Calculated properties

CoCuTi2 in P4mm, neutral Ti monovacancy (site 3 of 6), 48-site supercell, all Δμ = 0 relative to the elemental phases
functional: PBEsol
formation energy: 3.0 eV

Mn2Ni9Pt in Cmmm, neutral interstitial C, 24-site supercell, all Δμ = 0 relative to the elemental phases
functional: PBEsol
formation energy: 0.4 eV

AsTe2Tl in R3m, neutral interstitial Cu, 28-site supercell, all Δμ = 0 relative to the elemental phases
functional: PBEsol
formation energy: 0.7 eV

AgScZn2 in Fm-3m, neutral Ag monovacancy, 32-site supercell, all Δμ = 0 relative to the elemental phases
functional: r2SCAN+SOC
formation energy: 2.0 eV

Ca2Se4SrY in P2/m, neutral Ca antisite on the Se site (next to 3 Ca, 2 Sr and 1 Y), 32-site supercell, all Δμ = 0 relative to the elemental phases
functional: PBEsol
formation energy: 7.1 eV

AsLaPt in P63/mmc, neutral La monovacancy (site 1 of 2), 36-site supercell, all Δμ = 0 relative to the elemental phases
functional: r2SCAN+rVV10
formation energy: 5.2 eV

HgTe3Zn2 in Pm, neutral Zn monovacancy (site 3 of 4), 24-site supercell, all Δμ = 0 relative to the elemental phases
functional: LDA
formation energy: 1.8 eV

SrZn2InGa in I4mm, neutral Zn-on-Sr antisite, 25-atom cell, from the pure elements
functional: PBEsol
formation energy: 2.9 eV

Ga6Ni4Y in P-6m2, neutral Ga monovacancy (12-fold site), 33-site supercell, all Δμ = 0 relative to the elemental phases
functional: PET-OMat-S (machine-learned potential)
formation energy: 1.6 eV

Bi2La3Te in Immm, neutral Bi antisite on the Te site, 30-site supercell, all Δμ = 0 relative to the elemental phases
functional: PET-OMAD-S (machine-learned potential)
formation energy: 1.2 eV

AlAs6In5 in R3, neutral As monovacancy (site 3 of 4), 48-site supercell, all Δμ = 0 relative to the elemental phases
functional: TM
remark: doubtful: it includes the strain energy of another functional's geometry
formation energy: 2.3 eV

Al2Ga5P4Sb3 in Cm, neutral Ga antisite on the P site (site 1 of 4), 42-site supercell, all Δμ = 0 relative to the elemental phases
functional: HSE06
remark: doubtful: it includes the strain energy of another functional's geometry
formation energy: 2.5 eV

Ca2IrSr in Cmcm, neutral Sr antisite on the Ca site, 24-site supercell, all Δμ = 0 relative to the elemental phases
functional: HSE06
remark: doubtful: it includes the strain energy of another functional's geometry
formation energy: 0.3 eV

HfO6Ti2 in Cm, neutral Ti monovacancy (site 2 of 2), 36-site supercell, all Δμ = 0 relative to the elemental phases
functional: r2SCAN
formation energy: 16.0 eV

ordered Sn0.3125Ge0.625Si0.0625 in P3m1, neutral Sn monovacancy (site 4 of 5), 48-site supercell, all Δμ = 0 relative to the elemental phases
functional: PBEsol
remark: doubtful
formation energy: 1.5 eV

Cu6O8Sn in Fm-3m, neutral Cu monovacancy, 30-site supercell, all Δμ = 0 relative to the elemental phases
functional: MS-B86bl
remark: doubtful: it includes the strain energy of another functional's geometry
formation energy: 1.0 eV

Ca3Ge4Pt2Rh2 in Immm, neutral Pt antisite on the Rh site, 33-site supercell, all Δμ = 0 relative to the elemental phases
functional: PET-OMat-S (machine-learned potential)
formation energy: 0.0 eV

O5TaV in Pmc21, neutral O monovacancy (site 5 of 5), 28-site supercell, all Δμ = 0 relative to the elemental phases
functional: r2SCAN
remark: doubtful: it includes the strain energy of another functional's geometry
formation energy: 2.8 eV

OTi5 in C2/c, neutral Ti monovacancy (site 2 of 3), Ti-rich limit, 36-atom supercell
functional: PBEsol
formation energy: 2.7 eV

AgAs3Ca2Cu4 in P-4m2, neutral As monovacancy (4-fold site), 30-site supercell, all Δμ = 0 relative to the elemental phases
functional: PBEsol
formation energy: 2.3 eV

Pd2SrZn in C2/m, neutral Pd monovacancy, 36-site supercell, all Δμ = 0 relative to the elemental phases
functional: r2SCAN
formation energy: 1.9 eV

PbTiO3 in P21/m, neutral O vacancy (1-fold site), 30-atom cell, from the pure elements
functional: r2SCAN+rVV10
formation energy: 5.1 eV

Sr2Au3Ga4Bi in P-4m2, neutral Ga vacancy (site 1 of 3), 30-atom cell, from the pure elements
functional: HSE06
remark: doubtful: it includes the strain energy of another functional's geometry
formation energy: 1.4 eV

Ga5AlNP5 in Pm, neutral Li interstitial, 24-atom cell, from the pure elements
functional: r2SCAN+D3(BJ)
formation energy: 0.1 eV